Computed values

- Al$_{2}$Ga$_{4}$Ca$_{3}$ [C2/m, No. 12], neutral missing Ga atom (V$_{\mathrm{Ga}}$) (4-fold site), relative to the pure elements, supercell of 27 atoms: DFT-HSE06 (remark: doubtful: it includes the strain energy of another functional's geometry) formation energy 1.51 eV
- CuRhIrSi [F$\bar{4}$3m, No. 216], Mn atom occupying a Cu lattice site (Mn$_{\mathrm{Cu}}$), on 1 of 8 sublattice sites: DFT-r2SCAN density of states N(E) averaged over approximately E$_{F}$ ± 0.4 eV 0.354 states/eV per atom, spin polarisation of the electronic states near the Fermi level 3.00 %, total spin moment per cell 4.705 μ_B, maximum spin magnetic moment on a single atom 3.859 μ_B
- AgNi$_{8}$Y$_{3}$ [Cm, No. 8], neutral Y-on-Ni antisite (Y$_{\mathrm{Ni}}$) (site 2 of 4), cell size N$_{atoms}$ = 36: DFT-HSE06 density of states N(E) averaged over approximately E$_{F}$ ± 0.4 eV 0.446 states/eV per atom
- Zr3TiSe8 [R-3m]: OFR2 (remark: doubtful: it includes the strain energy of another functional's geometry) heat of formation -1.39 eV per atom